Calculated properties

formula	system	functional	remark	trap energy above the valence band of 1L MoS2, 0/-1 transition [eV]	ε(0/-1) below the CBM of monolayer MoS2 [eV]	(0/-1) charge transition level above the VBM of amorphous Al2O3 [eV]	Ec − E(0/-1), amorphous Al2O3 [eV]
interstitial oxygen near the interface between amorphous Al2O3 and monolayer MoS2	5.5 Å into the amorphous Al2O3 from interface 1, bonded to 2 Al + 1 O at charge +1, bonded to 3 Al at charge -2	HSE06+D3(BJ)	one site in one model; a metastable level; its depth differs with its charge; this method missed its lab check	1.24	0.88	2.02	3.41